Simulation summary

According to DFT (PBEsol), the band of the O-H stretch of weakly hydrogen-bonded OH bonded to Si (the lower in wavenumber of 2 such; one mode per cell) at the reacting site after the step Sn-O-H* + HfCl4 → Sn-O-HfCl3* + HCl (earlier: SnCl4 binds at O-H and loses Cl as HCl, then H2O replaces the grafted group's Cl with OH, releasing HCl (three times)) on alpha-cristobalite SiO2 (101) surface carrying 4.9 × 10¹⁴ single silanols/cm² (slab model with a cell area of 1.6 nm²) (remark: not checked against measurements; the product may have lower forms) has an integrated IR absorption intensity per cell, polarised along the surface normal of 250 km/mol.